Calculated properties

We ran harmonic transition-state theory on r²SCAN+rVV10//rev-vdW-DF2 on the step Ir(acac)(CO)2* → Ir(CH3C(O)CC(CH3)O)(CO)2* + H* on the (111) surface of iridium precovered with 3.7 NH species per square nanometre (1.61 nm² cell, acac: acetylacetonate) (remark: the same calculation in rev-vdW-DF2 missed its lab check on clean surfaces' barriers; the layer has a lower arrangement that the search missed; the barrier may be far too high, as the path may not begin at the reactant's lowest pose; the search may have missed a lower arrangement of the layer; may be too fast, as any rise to the separated fragments isn't counted) and found that its log10 of the forward rate constant in s⁻¹ at 200 °C is 3.4, its log10 of the forward rate constant in s⁻¹ at 300 °C is 5.0, its log10 of the forward rate constant in s⁻¹ at 400 °C is 6.1 and its log10 of the unblocked reaction probability per gas-surface encounter at 300 °C (no blocking by the layer) is 0.0. We ran harmonic transition-state theory on r²SCAN+rVV10//rev-vdW-DF2 on the reaction MoOCl3* → MoCl3* + O* on Mo(110) precovered with 10.7 H per nm² (1.12 nm² cell) (remark: the same calculation in rev-vdW-DF2 missed its lab check on clean surfaces' barriers; it may split as it lands; may be too fast, as any rise to the separated fragments isn't counted) and found that its log10 of the forward rate constant in s⁻¹ at 200 °C is 7.9, its log10 of the forward rate constant in s⁻¹ at 300 °C is 8.7 and its log10 of the forward rate constant in s⁻¹ at 400 °C is 9.3. We ran harmonic transition-state theory on rev-vdW-DF2 on the reaction Ru(Me-amd)2(CO)2* + H* → Ru(Me-amd)(CO)2* + HMe-amd* on Ru(0001) precovered with 5.0 H per nm² (1.59 nm² cell, HMe-amd: N,N'-dimethylacetamidine, Me-amd: N,N'-dimethylacetamidinate) (remark: this method missed its lab check on clean surfaces' barriers; the barrier may be far too high, as the path may not begin at the reactant's lowest pose; the saddle has no imaginary mode on a rigid slab; the search may have missed a lower arrangement of the layer; the barrier may be too low, as DFT didn't follow the whole path; DFT didn't follow the whole path; may be too fast, as any rise to the separated fragments isn't counted) and found that its common logarithm of the rate constant of the forward reaction in s⁻¹ per site, at 200 °C and unit coverages is -2.9, its common logarithm of the rate constant of the forward reaction in s⁻¹ per site, at 300 °C and unit coverages is 0.2 and its common logarithm of the rate constant of the forward reaction in s⁻¹ per site, at 400 °C and unit coverages is 2.4. When the reaction acac* → CH3C(CH)O* + CH3CO* on Al/Cu-terminated η2-CuAl(001) (axes b < c < a) (acac: acetylacetonate) is calculated with harmonic transition-state theory on r²SCAN+rVV10//rev-vdW-DF2 (remark: the same calculation in rev-vdW-DF2 missed its lab check on barriers), the log10 of the forward rate constant in s⁻¹ at 200 °C is 5.0, the log10 of the forward rate constant in s⁻¹ at 300 °C is 6.1, the log10 of the forward rate constant in s⁻¹ at 400 °C is 6.9 and the log10 of the backward rate constant in site⁻¹ s⁻¹ at 300 °C and unit coverages is 7.1. We ran harmonic transition-state theory on RPBE//rev-vdW-DF2 on the surface reaction CHCHCCHCHCHC_ads → CCHCHCHC_ads + C2H2_ads over Rh(100) and found that its log10 of the forward rate constant in s⁻¹ at 200 °C is 1.6, its log10 of the forward rate constant in s⁻¹ at 300 °C is 3.7, its log10 of the forward rate constant in s⁻¹ at 400 °C is 5.1 and its log10 of the backward rate constant in site⁻¹ s⁻¹ at 300 °C and unit coverages is 0.5. When bond scission in adsorbed C2H2 to give 2 CH* on the Co/Si-terminated surface of CoSi2(110) is calculated with harmonic transition-state theory on rev-vdW-DF2 (remark: this method missed its lab check on barriers), the log10 of the forward rate constant in s⁻¹ at 200 °C is -5.3, the log10 of the forward rate constant in s⁻¹ at 300 °C is -2.0, the log10 of the forward rate constant in s⁻¹ at 400 °C is 0.3, the log10 of the backward rate constant in site⁻¹ s⁻¹ at 300 °C and unit coverages is -0.2 and the base-10 logarithm of the reactive sticking coefficient at 300 °C is 0.0. When MoO* → Mo* + O* on Si-terminated Mo3Si(110) with 14.8 Si/nm² preadsorbed (1.35 nm² of surface per periodic cell) is calculated with harmonic transition-state theory on optB88-vdW//rev-vdW-DF2 (remark: the same calculation in rev-vdW-DF2 missed its lab check on clean surfaces' barriers; the surface itself rearranges; an adsorbed state may be short-lived; the layer has a lower arrangement that the search missed; the barrier may be too high, as the path starts above the reactants' lowest state; the saddle has no imaginary mode on a rigid slab; a lower path, on which other bonds change too, may exist), the log10 of the forward rate constant in s⁻¹ at 200 °C is 5.1, the log10 of the forward rate constant in s⁻¹ at 300 °C is 6.4 and the log10 of the forward rate constant in s⁻¹ at 400 °C is 7.4. We ran harmonic transition-state theory on rev-vdW-DF2 on dissociation of adsorbed Al(CH3CH(CH2)CH3)I into adsorbed AlI and adsorbed CH3CH(CH2)CH3 on Al-terminated D023-ZrAl3(110) (remark: this method missed its lab check on barriers) and found that its log10 of the forward rate constant in s⁻¹ at 200 °C is 7.1, its log10 of the forward rate constant in s⁻¹ at 300 °C is 8.0, its log10 of the forward rate constant in s⁻¹ at 400 °C is 8.6 and its log10 of the backward rate constant in site⁻¹ s⁻¹ at 300 °C and unit coverages is 11.8.